DFT results

1. α-V2O5(010) surface (Pmmn), 17.5 Å film: GGA-PBEsol ionization potential 6.7 eV
2. Ba3Al2Si2 (Immm), neutral missing Al atom, 35-atom cell: GGA-PBE density of states within about 0.4 eV of the Fermi level 0.545 states/eV per atom